Simulation summary

[transition-state theory with Eckart tunneling on ωB97M-V//ωB97X-D3(BJ)] the gas-phase silylation Sn(CH3)4 + Si2H6 → Sn(SiH3)(CH3)3 + SiH3CH3 (remark: not checked against measurements): common logarithm of the high-pressure limiting rate coefficient in cm³ molecule⁻¹ s⁻¹ at 100 °C = -53.8, common logarithm of the high-pressure limiting rate coefficient in cm³ molecule⁻¹ s⁻¹ at 200 °C = -45.5, common logarithm of the high-pressure limiting rate coefficient in cm³ molecule⁻¹ s⁻¹ at 300 °C = -40.1, common logarithm of the high-pressure limiting rate coefficient in cm³ molecule⁻¹ s⁻¹ at 400 °C = -36.3
[BEEF-vdW on rev-vdW-DF2 geometries] (111) face of bare platinum, ordered monolayer of the phosphonic acid C6H6F9O3P (R-PO(OH)2 → RPO3H* + ½ H2, R = 1H,1H,2H,2H-perfluorohexyl), 3 molecules per square nanometre, with 1 in the computational cell (remark: this kind of calculation missed its lab check; such changes were mostly too negative): work function shift relative to the uncoated surface = 0.03 eV
[transition-state theory with Eckart tunneling on PW6B95-D3(BJ)//ωB97X-D3(BJ) (ωB97X-V for some structures)] gas-phase ligand exchange Ru(acac)2(CO)2 + Al(CH3)2Cl → Ru(acac)Cl(CO)2 + Al(acac)(CH3)2, acac: acetylacetonate (remark: not checked against measurements; overstated, as the saddle lies below the reactants): common logarithm of the high-pressure limiting rate coefficient in cm³ molecule⁻¹ s⁻¹ at 100 °C = -10.1, common logarithm of the high-pressure limiting rate coefficient in cm³ molecule⁻¹ s⁻¹ at 200 °C = -11.3, common logarithm of the high-pressure limiting rate coefficient in cm³ molecule⁻¹ s⁻¹ at 300 °C = -12.0, common logarithm of the high-pressure limiting rate coefficient in cm³ molecule⁻¹ s⁻¹ at 400 °C = -12.6
[PBEsol] α-cristobalite SiO2(101) slab bearing 4.9 single silanols (≡Si-OH) per square nanometer of surface, band of the bend of NH bonded to Hf and N (mixed with the Hf-N stretch of NH bonded to Hf and N; the lower in wavenumber of 2 such; one mode per cell) at the reacting site after the step O-HfCl3* + N2H4 → O-HfCl2(NHNH2)* + HCl (earlier: HfCl4 binds at O-H and loses Cl as HCl), simulation cell of 1.6 nm² (remark: not checked against measurements; another conformer than in r2SCAN+rVV10; the product may have lower forms; less sure, as it couples to atoms that were held; rough, from few k-points): absolute IR intensity A per cell (E ∥ surface, both directions summed) = 180 km/mol
[LC-ωPBE-D3(BJ)/SMD//B3LYP-D4] the aqueous cleavage of the Si-Si bond of Si(OH)3-SiH(SiH3)2 (a cluster model of silicon) by water, 3 further explicit waters, in pure water, associative path (remark: this method missed its lab check): Gibbs free energy barrier at 25 °C (largest rise from the reactants or any preceding minimum) = 98.4 kJ/mol, per-bond log10 TST rate (rate in s⁻¹) in water alone at T = 25 °C = -4.4
[r2SCAN] monoclinic HfO2 (P21/c), La on Hf's site next to a vacancy of O, charge -1, on the O site with 3 Hf at 2.04 to 2.14 Å (remark: such values missed their lab check): initial-state O 1s core-level shift ΔE_B with respect to the perfect crystal for the atom at 3.1 Å from the defect centre = -0.06 eV, O 1s BE(defective) − BE(pristine), initial state only, 2-atom mean for the lower-valued of 2 kinds of site at 3.3 Å from the defect centre = -0.48 eV, initial-state O 1s core-level binding energy shift relative to the pristine crystal for an atom 3.3 Å from the defect center (higher value of 2 inequivalent site types at that distance) = -0.16 eV, initial-state O 1s core-level shift ΔE_B with respect to the perfect crystal for the atom at 3.4 Å from the defect centre = -0.05 eV, initial-state O 1s core-level shift ΔE_B with respect to the perfect crystal for the atom at 3.9 Å from the defect centre = -0.07 eV, initial-state O 1s core-level shift ΔE_B with respect to the perfect crystal for the atom at 4.9 Å from the defect centre = -0.37 eV
[HSE06] interstitial hydrogen in amorphous InGaZnO4 quenched at 270 K/ps, average for 7 sites where 2 In and 1 Zn surround the hydroxyl oxygen, Fermi energy at the conduction band edge, chemical potential set by ½H2 (remark: a learned potential made the glass; not checked against measurements): formation energy at charge +1 = -0.73 eV
[HSE06-D3//r²SCAN+rVV10] WCl5/a-Al2O3 (7.2 F nm⁻²), intact molecule, surface coverage 0.90 nm^-2 (remark: not checked against measurements; partly dissociated, with a bond stretched by over 18%; one small patch, and a learned potential made the glass; the surface is metastable, as it has a lower form; a bond of the surface opens): E_ad (negative values indicate attraction to the surface) = -2.45 eV
[r²SCAN+rVV10] Sn_2/1T-PtSe2 (monolayer), lowest-energy structure lying parallel to the surface: shortest Sn-Sn distance in the cluster = 2.88 Å, distance to the nearest surface Se atom = 2.65 Å, net Bader charge of the cluster = 0.60 e, Hirshfeld net spin population N↑ − N↓ of the cluster = 0.5 μB, cluster–substrate binding energy excluding the relaxation of the detached cluster (positive = bound) = 1.83 eV
[r²SCAN+rVV10] a single W adatom on two layers of pseudomorphic Zn on Cu(111) (remark: not checked against measurements; the adatom is metastable, as it's lower once it enters or rearranges the surface; functionals disagree on its spin; the added element's arrangement is assumed): minimum activation energy for surface diffusion by hopping = 0.740 eV
[ωB97M-V/C-PCM//B3LYP-D4 with no outer waters and a literature proton hydration energy] reaction [Hg(C3H3O4)(H2O)4]⁺ ⇌ [Hg(C3H3O4)(OH)(H2O)2] + H2O + H⁺ in aqueous solution, ligand, in any protonation state: malonate (remark: the same calculation in ωB97M-V/SMD missed its lab check): pKa (25 °C) = -3.8
[PBEsol on HSE06 geometries] AlN, Ca atom occupying an Al lattice site neighboring a Sc atom occupying an Al lattice site, charge +1, spin 1, about Cs symmetry, nucleus: Sc with 4 N at 2.02 to 2.08 Å, part of the defect, 4.7 Å from the atom with the most spin: local spin population from Voronoi analysis = 0.003 electrons
[r²SCAN+rVV10] lone Ru adatom on stepped Au(111) at the B step (triangular microfacet) (remark: the adatom is metastable, as it's lower once it enters or rearranges the surface): shortest distance to an Au atom at the bottom of the step = 2.60 Å, Bader net atomic charge at the bottom of the step = 0.51 e, size of the Hirshfeld local spin moment at the step foot = 2.71 μB
[r²SCAN+rVV10] polar orthorhombic (Pca2_1) HfO2, La on 12.5% of cation sites, Si on 6.25% of cation sites, compensating O vacancies on 3.12% of O sites, stress-free boundary conditions, one quasirandom Hf26La4Si2O62 simulation cell, whole-cell polarization switching that swaps polar and spacer layers: transition-state volume per cation = 35.21 Å3, theoretical bandgap (at the transition state) = 4.5 eV
[r2SCAN] amorphous In-Ga-Zn oxide (In:Ga:Zn = 1:2:1), O atom (bonded to 2 In and 2 Ga at 1.88 to 2.30 Å), defect-free, quenched sample 7 (remark: such values missed their lab check; a learned potential made the glass): C_Q (e²qQ/h) of ¹⁷O = -2.90 MHz, quadrupole asymmetry parameter η = 0.39
[r²SCAN-D4/SMD//B3LYP-D4] the aqueous cleavage of the In-N bond of In(OH)2(H2O)-NHIn(OH)2(H2O) (a cluster model of InN) by water, 3 further explicit waters, in pure water, hydrolysis (remark: this method missed its lab check; includes the metal's uptake of water; the metal may hold too few waters; forms with a further bridge, which can be much lower, were left out): G(reactant complex) − G(separated reactants) at 25 °C = -46.1 kJ/mol, TS Gibbs energy relative to the separated reactants at 25 °C (In-N breaks, H transfers) = 4.8 kJ/mol, free energy of the product complex with respect to the isolated reactants at 25 °C = -53.8 kJ/mol